Calculated properties

r²SCAN+rVV10 predicts that the ligand transfer F* + Hacac → acac* + HF, which hands acac to the added Al atom (originally bonded to 5 F) on alpha-AlF₃ (011̄2) slab with one surplus AlF₃ formula unit on the surface (surface unit cell of 1.92 nm²) has a new O–Al bond length in the product of 1.73 Å. r²SCAN+rVV10 gives the ligand transfer O* + Hhfac → O-H* + hfac*, which hands hfac to a top Al atom (originally bonded to 3 O) on clean (0001)-oriented α-Al₂O₃ slab (surface unit cell of 1.37 nm²) a new O–Al bond length in the product of 2.23 Å and a new H–O bond length in the product of 0.99 Å. r²SCAN+rVV10 gives the ligand transfer F* + Sn(acac)2 → acac* + SnF(acac), which hands acac to a top Al atom (originally bonded to 4 F and 2 O) on AlOF in the amorphous phase (surface unit cell of 1.39 nm²) (remark: one site of one small amorphous model; the product has a lower form; the starting site has a lower form) a new O–Al bond length in the product of 1.81 Å.